PET-OMat-S+D3(BJ) (machine-learned potential) gives trigonal Al3As2Sb in P3m1, #156 a bulk modulus B0 of 65 GPa.
PBEsol predicts that ZrRhBi in F-43m (remark: doubtful) has a mean electronic dielectric constant ε∞ of 18.84, a κl,avg (300 K) of 13.32 W/(m K), an isotopically pure lattice thermal conductivity κ_pure at 300 K, averaged over x, y and z of 13.47 W/(m K) and an isotropically averaged refractive index n(λ → ∞) of 4.340.